At the PBEsol level, Si: silicon with 1 Al, 1 Si and 1 H added, in charge state +2, structure 9f186e shows an energy relative to the starting structure of 0.75 eV. At the PBEsol level, In2O3: In2O3 with 3 O and 1 H added, in charge state −1, structure 7d98ce shows an energy relative to the starting structure of 0.08 eV. According to PBEsol, HfO2: monoclinic HfO2 with 1 Al and 1 N added, and 1 Hf and 2 O removed, in charge state −2, structure 74cc89 has an energy relative to the starting structure of 0.38 eV.